SiC (P63mc), interstitial Na at the C core of the basal 30° Shockley partial, 4H polytype, Burgers vector 1/3⟨1-100⟩, line along ⟨11-20⟩, glide plane (0001), core structure: glide set, with its core atoms paired along the line, one defect per 12.3 Å of line
functional: r²SCAN
remark: this method missed its lab check in Si
dislocation binding energy of the defect with charge +1, positive if attractive: 3.17 eV

Si, chlorine hopping between interstitial positions, path: the lowest for long-range travel, charge +1
functional: r²SCAN
remark: this method missed its lab check
migration barrier at a hydrostatic volumetric strain of -1.5%: 1.872 eV
migration barrier at a hydrostatic volumetric strain of +1.5%: 1.823 eV
activation energy for migration in the most favorable orientation, (001) biaxial strain of -2%: 1.717 eV
activation energy for migration in the most favorable orientation, (001) biaxial strain of +2%: 1.716 eV
E_m under [110] uniaxial stress at -1% strain (most favourable orientation): 1.867 eV
E_m under [110] uniaxial stress at +1% strain (most favourable orientation): 1.869 eV

atomic Mo adlayer on Si-terminated hexagonal MoSi₂(10-11), 1.07 nm² surface supercell
functional: r2SCAN+rVV10//rev-vdW-DF2
remark: not checked against measurements; the surface itself rearranges; lies above a mixture of thinner and denser layers in rev-vdW-DF2
average formation energy per adsorbed species at 3.7 per square nanometre, referred to solid molybdenum: 0.80 eV
average formation energy per adsorbed species at 5.6 per square nanometre, referred to solid molybdenum: 0.77 eV

Rh2Si (Pnma), (110) surface, outer planes as cut: Rh/Rh/Rh/Rh at depths of 0.0/0.4/0.6/1.0 Å, axes: 5.5 × 3.9 × 7.4 Å
functional: r2SCAN+rVV10//rev-vdW-DF2
remark: not checked against measurements
specific surface energy (at mid-range chemical potentials): 2.96 J m-2

Sc at the Σ3 (112)[1-10] symmetric tilt grain boundary of bcc Mo, 1 solute atom per 0.73 nm²
functional: RPBE
remark: the same calculation in r2SCAN missed its lab check
ΔE_seg for the most stable segregation site, bulk Mo substitutional reference (negative = attractive): 0.01 eV

gas-phase dissociative electron attachment e⁻ + SiMe2F(NHSiMe3) → SiMe2(NHSiMe3)⁻ + F
functional: B2GP-PLYP-D3(BJ)//ωB97X-D3(BJ)
remark: not checked against measurements
thermodynamic threshold energy at 0 K: 5.96 eV

Ge (Fd-3m, #227), Te substituting for Ge at the (111) coherent twin boundary, defect charge 0, its bulk site taken as zero
functional: PBEsol on rescaled r2SCAN geometries (VASP)
remark: not checked against measurements; the reference site may not be converged; the charge may not stay on the guest; a lower structure may be missing
relative energy of the site with local hexagonal stacking at a distance of 1.2 Å from the middle of the fault: -0.112 eV
site energy at 2.1 Å from the fault center (cubic stacking): -0.195 eV

BN (F-43m, #216), Be_B center, [defect] = 1×10²⁰ cm⁻³, q = -1, ignoring scattering from mobile carriers
functional: HSE06 (partly with r2SCAN force constants) + T-matrix and Boltzmann transport
remark: the same calculation in r2SCAN missed its lab check on dopants that give free carriers; the defect's scattering is probably a little low
defect contribution to the mean phonon scattering rate at 3 THz: 0.013 ns⁻¹
defect contribution to the mean phonon scattering rate at 4 THz: 0.043 ns⁻¹
defect contribution to the mean phonon scattering rate at 6 THz: 0.23 ns⁻¹
defect contribution to the mean phonon scattering rate at 8 THz: 0.79 ns⁻¹
defect contribution to the mean phonon scattering rate at 12 THz: 5.7 ns⁻¹
defect contribution to the mean phonon scattering rate at 16 THz: 27 ns⁻¹

reaction 9 NiSi2(s) + Ni(CH2CHCH2)Cp(g) → 10 NiSi(s) + 8 SiC(s) + 5 H2(g)
functional: r2SCAN+rVV10//rev-vdW-DF2
remark: this method missed its lab check, putting depositions too far uphill
E_elec(products) − E_elec(reactants): -6.74 eV
reaction free energy ΔG(T = 200 °C, p_i = 1 bar for each gas): -9.21 eV
reaction free energy ΔG(T = 300 °C, p_i = 1 bar for each gas): -9.51 eV
reaction free energy ΔG(T = 400 °C, p_i = 1 bar for each gas): -9.82 eV

ZrSiO₄ in non-crystalline form, reaction Si-O + H2O → Si-OH + H-O of one molecule with one Si-O bond, one typical bond, r(Si–O) = 1.67 Å, CN(attacked Si) = 4 O, CN(leaving O) = 1 Si + 2 Zr, θ at O = 126°, 129° relative to the bond
functional: r2SCAN+rVV10
remark: barely checked against measurements; a learned potential made the glass; other bonds change too; probably about 0.2 eV too low, to judge by coupled cluster on molecules; the search is unsure in glasses with a metal; the attacked bond doesn't fully break
transition-state energy relative to the gas-phase molecule and pristine glass: 1.14 eV

theta-Al₂O₃, gallium hopping between interstitial positions, path: the lowest for long-range travel along one line, charge +1
functional: HSE06
remark: a rival form or path lies close; not checked against measurements
ΔP_min, lowest principal value of the transition-state elastic dipole tensor less the orientational average of the ground-state one (P > 0 for expansion): -12.2 eV
second-largest eigenvalue of the migration dipole tensor P_sad − ⟨P_gs⟩, ground state averaged over its orientations, positive sign for dilation: 0.1 eV
ΔP_max, largest principal elastic dipole of the transition state after subtracting the orientation-averaged ground-state dipole (positive for dilatation of the crystal): 5.5 eV

pair of neutral Co and Sb atoms in vacuum, lowest-lying state found, taken as positive with the positive pole at Sb
functional: scalar-relativistic r2SCAN
dipole moment at a separation of 0.7 Å: 0.26 D
dipole moment at a separation of 0.8 Å: -0.82 D
dipole moment at a separation of 0.9 Å: -2.81 D
dipole moment at a separation of 1 Å: -0.94 D
dipole moment at a separation of 1.1 Å: -0.53 D
dipole moment at a separation of 1.2 Å: -0.45 D

a free-standing (001) film of 10 cation layers cut from rutile (P42/mnm) TiO2, in-plane lattice relaxed, with areas as cut, bare
functional: r2SCAN+rVV10
remark: not checked against measurements; the k-mesh can miss a band edge
electron affinity from the bulk CBM, averaged over both surfaces: 3.77 eV

transition state for diffusion of Cl into the Al-terminated θ-CuAl2(001) surface, Cl coverage 1.4 atoms/nm², between the most stable subsurface sites at depths of up to 2.15 Å and 2.15–4.3 Å
functional: rev-vdW-DF2
vertical position of Cl above the clean surface's outermost atoms: -2.48 angstrom
distance from the chlorine atom to its nearest aluminum neighbor: 2.27 angstrom
partial charge on Cl from Bader analysis: -1.12 e

InP, N_P center, charge state 0, 1×10²⁰ defects per cm³
functional: PBEsol (partly with r2SCAN force constants) + T-matrix and Boltzmann transport
remark: the same calculation in r2SCAN missed its lab check
reduction in lattice thermal conductivity at room temperature: 35 %
increase in inverse thermal conductivity at room temperature: 10 m K/kW

cubic rocksalt (B1) AlN with calcium and germanium substituting 12.5% and 12.5% of the cations, respectively, σ = 0, single SQS configuration, Al₃₆Ca₆Ge₆N₄₈
functional: PBEsol
remark: the same calculation in r2SCAN+rVV10 missed its lab check
relative energy (wurtzite phase = 0): 304.9 meV per formula unit

CoSi₂(110) surface reaction SiHN(C(CH₃)(NCH(CH₃)₂))(CH(CH₃)₂) → SiN(C(CH₃)(NCH(CH₃)₂))(CH(CH₃)₂) + H (Co/Si termination, all species adsorbed)
functional: rev-vdW-DF2
remark: not checked against measurements
ΔE_rxn (species adsorbed separately): -0.55 eV

β-Si₃N₄(10-10) substrate with reactive-site densities of 4.5 NH₂/nm² and 4.5 NH/nm², reaction N-H* + HfCl4 → N-HfCl3* + HCl (first ligand exchange), surface cell area 1.32 nm²
functional: rev-vdW-DF2//r2SCAN+rVV10
remark: not checked against measurements
binding energy before reaction (negative if bound): -1.86 eV
ΔE_rxn from the separated reactants to the separated products: -0.42 eV
ΔE_rxn from the separated reactants to the separated products, at the most favourable site found: -0.62 eV
reaction energy from separated reactants to adsorbed products, before desorption: -1.81 eV
energy cost of desorbing the gaseous product from the surface: 1.39 eV

reaction Ti(CH3CH(CH3)O)4* → Ti(CH3CH(CH3)O)3* + CH3CH(CH3)O* on Al-terminated γ-TiAl(110)
functional: rev-vdW-DF2
remark: this method missed its lab check
energy barrier for the surface reaction from the adsorbed initial state: 0.83 eV
apparent activation energy relative to the gas-phase reactant: -2.45 eV

third transition state in the aqueous cleavage of the Si-O bond of Si(OSiH3)2(OH)-OSiH3 (a cluster model of SiO2) by HF with HCl, 3 further explicit waters, etchant at 1 mol/L, its parts already together, associative path; at this point: H transfer
functional: B3LYP-D4/C-PCM
remark: a structure keeps a stray imaginary mode
interatomic distance r(Si-O) for the bond to the departing group: 1.867 angstrom
absolute value of the imaginary frequency: 414 1/cm

Pca2_1 HfO₂:(Gd,Si) with 6.25% Gd and 3.12% Si on the cation sublattice and 1.56% charge-compensating V_O on the O sublattice, σ = 0, Hf₂₉Gd₂SiO₆₃ SQS (one configuration), homogeneous P reversal through Pbcm, O anions traversing the metal planes
functional: r2SCAN+rVV10
remark: 4f levels left out
cell volume per cation at the saddle point: 32.69 Å3
theoretical electronic band gap (at the transition state): 4.21 eV

CH₃C(CH₂)NCHCNC* → CH₃C(CH₂)NCHC* + CN* on Ni-terminated δ-Ni₂Si(100) (b < a < c)
functional: RPBE//rev-vdW-DF2
remark: not checked against measurements; the surface itself rearranges
ΔE_rxn (species adsorbed separately): -0.35 eV

adsorbate-free Cu(111) surface, ordered monolayer of the alkyne C14H26 (R-C≡CH → RCC* + ½ H2, R = dodecyl), 5.21 × 10¹⁴ molecules/cm², 2 per cell
functional: rev-vdW-DF2
remark: this kind of calculation missed its lab check
coating thickness t (highest atom of the surface before coating to highest atom of the monolayer, H ignored): 15.3 angstrom

the gas-phase reaction NiBr2 + H2 → NiHBr + HBr
functional: PBE0-D3(BJ)
size of the imaginary frequency along the reaction coordinate at the transition state: 392 1/cm
H···H separation in the TS geometry for the bond undergoing cleavage: 1.850 angstrom
Ni···Br separation in the TS structure for the bond undergoing scission: 2.637 angstrom
transition-state Br-H bond length (bond being formed): 1.452 angstrom
transition-state Ni-H bond length (bond being formed): 1.536 angstrom